Computed values

PBE predicts that Co substituting for Cu in SrCu2O2 (I41/amd) (25% Co) has a net spin moment of the cell of 2 μB and a largest spin moment on one atom of 1.750 μB.

rSCAN predicts that a neutral vacancy on the Ca sublattice in CaLiN (Pnma, no. 62) (24-atom cell) has a net spin moment of the cell of 2 μB and a largest spin moment on one atom of 0.462 μB.

PBE gives O-site N (site 3 of 3) in Ta2O5 (Cmmm, no. 65) (under +1.5% of biaxial strain in the (001) plane, 1 in 20) a net spin moment of the cell of 1 μB and a largest spin moment on one atom of 0.529 μB.

WC predicts that S-site As in LuNaS2 (R-3m, no. 166) (1 in 14) has a net spin moment of the cell of 0.999 μB and a largest spin moment on one atom of 0.494 μB.